Within N12-SX, PtSr2H6(110) surface (Cmce) (7.7 Å film) is found to have a theoretical lowest direct bandgap of 2.980 eV.
Within HSE06, Ag4Ca2Ba2TeS3F4 (I4mm) is found to have a formation energy from the elements of -2.1 eV per atom.
Within PET-OMat-S+D3(BJ) (machine-learned potential), ScAlCl6 (R3) is found to have a V/N of 24 Å³ per atom.
Fe substituting for Mn (8-fold site) in Ti2WMn3 (P4/mmm) (8.33% Fe) was studied in r²SCAN (remark: doubtful: the average over energy may be far from the value at the Fermi level itself, and can even change the other way), where its near-Fermi-level density of states (DOS, window half-width ≈ 0.4 eV) equals 0.494 states/eV per atom.
A free-standing 2D crystal of W3S4Te2 (Cm) (2 layers) was studied in HSE06+D3(BJ) (remark: doubtful), where its E_vac − E_CBM equals 3.0 eV.
Within HSE06, Ga substituting for Al in V7Al (R-3m) (1 in 4) is found to have a near-Fermi-level density of states (DOS, window half-width ≈ 0.4 eV) of 0.828 states/eV per atom.
Within rVV10, a free-standing 2D crystal of AsSeCl (P6_3mc) (5 layers) (remark: doubtful) is found to have a work function φ of 7.1 eV.
A Pb substitutional on W in Pt2W (Immm) (1 in 9) was studied in r²SCAN, where its cell parameter a equals 2.796 Å, its lattice constant b equals 3.970 Å, its lattice constant c equals 8.360 Å, its mean dopant-site bond length (CN = 12) equals 2.857 Å and its ΔV/V (per-atom volumes) equals 1.978 %.
Within PBEsol, SnGeO4(001) surface (C2/m) (7.4 Å film) is found to have an E_vac − E_CBM of 5.8 eV.
Within HSE06, a free-standing 2D crystal of MoSnSe4 (Cm) (1 layer) is found to have a work function φ of 5.6 eV.
The (101) surface of Mg2TiAu3 (P4/mmm) (12.1 Å film) was studied in TM, where its magnetic moment per atom equals 0.2 μB per atom.
GaOsCo3 (Cm) was studied in optPBE-vdW, where its near-Fermi-level density of states (DOS, window half-width ≈ 0.4 eV) equals 1.284 states/eV per atom, its spin polarization near EF equals -7.73 %, its largest single-site spin moment (m_max) equals 0.483 μB and its Os4Ga–Co4Ga mixing energy (I4/m endmembers as reference) equals 15.47 meV/atom.